DFT results

Calculations on Co1 Ni1 Si4 (P4/mmm) with DFT (PBE) yield a lattice parameter along the a axis of 3.812 Å, a lattice parameter c of 5.365 Å, a ρ of 4.898 g/cm3, a mean nearest-neighbor separation of 2.322 Å, a shortest Si nearest-neighbour distance of 2.318 Å and a longest center-to-vertex distance in the Si coordination polyhedron of 2.727 Å.
With MACE-MPA-0 (machine-learned potential), we obtain for Cd1 Mg3 Se6 Zn2 (P3m1) an arithmetic mean of the Voigt and Reuss shear moduli of 18.38 GPa, an E_Hill of 48.88 GPa, an elastic modulus C11 of 77.91 GPa, an elastic modulus C12 of 35.63 GPa, an elastic modulus C13 of 29.33 GPa and an elastic modulus C33 of 85.28 GPa.
With DFT (PBEsol), we obtain for Ge1 O5 W1 (Pmm2) a ρ of 6.569 g/cm3, a mean nearest-neighbor separation of 1.834 Å, a lattice parameter along the a axis of 3.644 Å, a lattice constant b of 7.406 Å, a lattice parameter c of 6.303 Å and an average distance from the Ge site to its first coordination shell of 2.105 Å.
Calculations on L10 AuAg (P4/mmm) (under uniaxial strain of +1.5% in the [100] direction) with SCAN yield a calculated bandgap of 0.0 eV.